DFT results

At the r²SCAN molecular dynamics level, the recoil ejection of H from the surface of initially clean Si(100)-p(2×2) (asymmetric dimers) with 10.2 H/nm² added (3.694 eV primary knock-on atom H in the topmost position, 1 H–Si bond to the slab, directed along the normal toward vacuum, 1.18 nm² cell, 0 K, one simulation) shows a force pulling the H back (at 2.14 fs) of 2.89 eV/Å, a force pulling the H back (at 4.94 fs) of 2.36 eV/Å, a force pulling the H back (at 9.15 fs) of 0.80 eV/Å and a force pulling the H back (at 15.17 fs) of 0.33 eV/Å.